Computed values

* Nb3WS4Se4, free-standing 2D crystal, +2% in-plane uniaxial strain perpendicular to the shortest lattice vector: DFT (PBE) DOS near EF (about ±0.2 eV) 0.604 states/eV per atom
* In2SbP in No. 115: revPBE (remark: doubtful) Hill shear modulus 20.53 GPa, Young's modulus (Voigt–Reuss–Hill average) 53.02 GPa, elastic stiffness constant C11 68.84 GPa, elastic stiffness constant C12 26.58 GPa, elastic stiffness constant C13 31.39 GPa, elastic stiffness constant C33 64.33 GPa
* Zr3Se2S4 in No. 2: PBE+D3(BJ) calculated bandgap energy 0.41 eV
* GaN, free-standing 2D crystal: DFT (LDA) ionization potential (IP) 5.63 eV
* ScInN2 in No. 164, uniaxial strain ∥ [0001]: -1.2%: DFT (PBE) E_strain 1.872 meV/atom, applied uniaxial stress (σ > 0 for tension) -3.885 GPa
* Tl6ClBr5 in No. 12: DFT (r2SCAN) (remark: doubtful) hole eff. mass (directional harmonic avg.) 0.418 m_0
* Hf2Zr3N5 in No. 12: DFT (PBE) DOS near EF (about ±0.2 eV) 0.317 states/eV per atom
* SnPb3Se2Te2 in No. 12: PET-OMAD-S (machine-learned potential) softest optical mode frequency at q = 0 (negative if unstable) 18.95 cm⁻¹
* K2HgO2 in No. 139, +1% axial strain along [110] at fixed cross-section: DFT (PBEsol) average nearest-neighbor distance 2.240 angstrom, shortest bond length from O to its first coordination sphere 1.981 angstrom, maximum distance from O to its first-shell neighbors 1.981 angstrom
* TiPb2NbO6 in No. 25: DFT (r2SCAN) cell volume per atom 12.9 Å³/atom
* InTe in No. 12: PBE+D3(BJ) softest optical mode frequency at q = 0 (negative if unstable) 44.47 cm⁻¹
* ZrTi2Nb2N5 in R3m: DFT (PBE) formation energy -1.43 eV/atom
* Cu2CdSnO4 in C2/m, -0.75% biaxial strain in the (001) plane: DFT (PBE) E_strain 1.268 meV/atom, avg. in-plane stress (+ = tension) -1.601 GPa
* WSiC2 in No. 8, +1% axial strain along [100] at fixed cross-section: DFT (PBEsol) calculated bandgap energy 0.00 eV
* SnGeSi4N8 in No. 6, -3% (001) biaxial strain: GFN1-xTB (tight binding) calculated bandgap energy 1.78 eV
* CdZn2S3 in No. 119, -1% (001) biaxial strain: DFT (PBE) εzz (z normal to the (001) plane) 1.196 %